Simulation summary

We ran RPA+ on HSE06's orbitals on interstitial helium (He_i) diffusion in zinc-blende ZnTe (neutral charge state) (remark: this method missed its lab check) and found that its migration energy barrier for 3D percolation is 0.59 eV.

When the (100) surface of Ta4WMn (space group P4/mmm) (ending in half a plane of Ta2Mn over Ta2W) is calculated with r2SCAN meta-GGA, the vertical relaxation of surface tantalum (negative towards the centre of the slab) is -0.06 Å and the vertical relaxation of surface manganese (negative towards the centre of the slab) is -0.43 Å.

When the (10-14) facet of β-molybdenum diboride (MoB2-terminated, with MoB2 beneath) is calculated with r2SCAN meta-GGA, the isotropic surface stress f (tensile positive) is 2.0 N/m.

We ran r2SCAN meta-GGA on the (110) facet of cubic perovskite Rh3YB (terminated by 2 Rh, with YRhB beneath) and found that its WF is 4.13 eV.

When the (100) surface of tetragonal PbTiO3 (space group P4mm) (ending in half a plane of PbO over TiO2, from the bulk band edges) is calculated with r2SCAN meta-GGA, the electron affinity χ is 3.03 eV.

When BiSb3Te3S3 (space group Cm) is calculated with r²SCAN+rVV10, the calculated single-layer band gap is 1.02 eV, the calculated smallest direct gap of the isolated layer is 1.23 eV and the calculated monolayer band gap with spin-orbit coupling is 0.80 eV.

We ran r2SCAN meta-GGA on the (11-21) facet of In3AgRh2Y3 (space group P-62m) (terminated by a half-occupied layer of Ag, with In beneath and, on the other side, terminated by a half-occupied layer of Ag, with 2 Rh beneath) and found that its averaged surface energy E_surf is 1.11 J/m^2 and its tensile surface stress averaged over both faces and all in-plane directions is 1.0 N/m.

When the (210) surface of Ba6ZrS8 (space group Fm-3m) (ending in S over Ba4S2, from the bulk band edges) is calculated with HSE06 hybrid DFT, the electron affinity χ is 1.71 eV.

When the (0001) surface of Au2Al2Sn (space group P63/mmc) (ending in Sn over Au and, on the other side, ending in Au over Al) is calculated with r2SCAN meta-GGA, the averaged surface energy E_surf is 0.90 J/m^2 and the tensile surface stress averaged over both faces and all in-plane directions is -0.5 N/m.

We ran r2SCAN meta-GGA on a neutral Nb vacancy in Ba4Nb2O9 (space group P63/m) (Nb-rich) and found that its defect formation enthalpy ΔH_f is 13.41 eV.

We ran HSE06 hybrid DFT on substitutional lithium on the strontium site (LiSr) in Sr6YAlB6O18 (space group R-3) (remark: further charges may be stable) and found that its (0/-) acceptor level above the valence band is 0.89 eV and its (0/-) acceptor level below the conduction band is 5.94 eV.

When substitutional chlorine on the oxygen site (ClO) in Zr3O3N2 (space group Cmcm) (Wyckoff position 8f (0, 0.04, 0.12)) is calculated with r²SCAN with HSE06 band edges, the emission FWHM at 300 K for hole capture in charge state 0 is 0.58 eV.